Calculated properties

formula; symmetry; case; theory; remark; computed largest eigenvalue gap in the neighborhood of the Fermi level [eV]
In2Ga4P3As3; P-4m2; neutral hydrogen at an interstitial site, 24-atom supercell; HSE06; doubtful; 0.499